Simulation summary

The DFT code (rVV10) predicts that silver bound at the gallium site in silica of chabazite topology with 0 Ge has a CO binding strength of 110 kJ mol⁻¹, a CO2 binding strength of 39.2 kJ mol⁻¹, a mass density (ρ) of 1.77 g/cc and a diameter of the largest sphere that can pass through the pores of 3.1 Å.